Calculated properties

- Ti2CN (#166), +1.6% uniaxial strain along [0001], other dimensions held: PBEsol average distance from each atom to its closest neighbor 2.124 Å, shortest bond length from Ti to its first coordination sphere 2.119 Å, longest Ti–neighbour distance in the first coordination sphere 2.156 Å
- Eu3MnFeC6 (#176): PBE+U unit-cell edge length a 8.237 Å, c-axis length 5.262 Å
- Sr2HfRuO6 (I4/m): PBEsol (remark: doubtful) largest local magnetic moment (spin contribution) 1.058 Bohr magnetons
- Ir2PtCoSi4 (#6): PBEsol DOS within ~0.2 eV of E_F 0.265 states/eV per atom
- TiPtSi (#216): PET-OMat-S (machine-learned potential) enthalpy of formation -0.95 eV/atom
- HfVSiGe (#25), +3.6% biaxial strain in the (001) plane: r²SCAN DOS within ~0.2 eV of E_F 0.418 states/eV per atom
- RuIr3Si8 (C2/m): PBEsol volume 15.2 Å3/atom
- Ag5PS4I2 (#38), +2% biaxial strain in the (001) plane, other dimensions held: PET-OMat-S (machine-learned potential) (remark: without LO-TO splitting) highest optical phonon frequency at Γ 471 cm^-1